DFT results

Calculations on Cs2FI (space group P4/mbm) with PET-MAD-S 1.6 (machine-learned potential) yield a formation energy per atom of -2.3 eV atom⁻¹.

Calculations on B3N2P (space group P3m1) with MS2 (remark: doubtful: it includes the strain energy of another functional's geometry) yield a formation energy per atom of -0.5 eV atom⁻¹.

With DFT (PBE), we obtain for monoclinic PtZrSb2Br2 (space group Pm, monoclinic) (remark: doubtful: it includes the strain energy of another functional's geometry) a formation energy per atom of -0.5 eV atom⁻¹.

Calculations on rhombohedral Nb2Ta2C3 (space group R3m, rhombohedral) with DFT (PBEsol) yield a formation energy per atom of -0.6 eV atom⁻¹.

Calculations on rhombohedral AlInY2O6 (space group R3, rhombohedral) with MACE-MPA-0 (machine-learned potential) yield a formation energy per atom of -3.0 eV atom⁻¹.

With SevenNet-l3i5+D3(BJ) (machine-learned potential), we obtain for monoclinic BiSb5Se2Te7 (space group Cm, monoclinic) a formation energy per atom of -0.2 eV atom⁻¹.

With PET-OMat-S (machine-learned potential), we obtain for monoclinic CoIrGeSi (space group P21, monoclinic) a formation energy per atom of -0.4 eV atom⁻¹.

Calculations on rhombohedral ZrHf6C7 (space group R-3m, rhombohedral) with AM05 (remark: doubtful: it includes the strain energy of another functional's geometry) yield a formation energy per atom of -1.0 eV atom⁻¹.

Calculations on 1T-nickel ditelluride with DFT (PBE) yield a formation energy per atom of -0.2 eV atom⁻¹. In experiments on it, the formation enthalpy is -21 kcal/mol (298 K).

With DFT (PBE), we obtain for cubic In4P3N (space group P-43m, cubic) a formation energy per atom of -0.1 eV atom⁻¹.

Calculations on hexagonal Pd2Si (dipalladium silicide) (space group P-62m, hexagonal) with DFT (PBE) (remark: doubtful: it includes the strain energy of another functional's geometry) yield a formation energy per atom of -0.6 eV atom⁻¹. Experiment gives it a formation enthalpy of -240 kJ/mol, or -0.828 eV/atom (298 K).

Calculations on Sc4C3N (space group Pm-3m) with MACE-MPA-0 (machine-learned potential) yield a formation energy per atom of -0.6 eV atom⁻¹.

With PET-OMat-S (machine-learned potential), we obtain for rhombohedral Pb2CGe (space group R3m, rhombohedral) a formation energy per atom of 1.0 eV atom⁻¹.

Calculations on B12Ge2C (space group Cm) with MACE-MPA-0 (machine-learned potential) yield a formation energy per atom of 0.1 eV atom⁻¹.

Calculations on monoclinic Al2In2PAs3 (space group Cm, monoclinic) with PBEsol+D3 (remark: doubtful: it includes the strain energy of another functional's geometry) yield a formation energy per atom of -0.3 eV atom⁻¹.

With vdW-DF-cx, we obtain for monoclinic Hf2SiGeTe8 (space group Cm, monoclinic) (remark: doubtful: it includes the strain energy of another functional's geometry) a formation energy per atom of -0.5 eV atom⁻¹.